Within PBE+D3(BJ), ZnHgH3F (Amm2, No. 38) is found to have a directionally averaged hole effective mass (harmonic mean) of 0.496 m₀. LaInS3 (P3m1, No. 156) was studied in DFT (PBE) (remark: doubtful), where its directionally averaged hole effective mass (harmonic mean) equals 0.980 m₀. Within rev-vdW-DF2, tetragonal barium titanate (P4mm, No. 99) (on the lattice of PbTiO3) (remark: doubtful) is found to have a directionally averaged hole effective mass (harmonic mean) of 1.206 m₀. HfZrSe4 (P21/m) (-3% uniaxial strain along [100]) was studied in optB88-vdW, where its directionally averaged hole effective mass (harmonic mean) equals 0.298 m₀.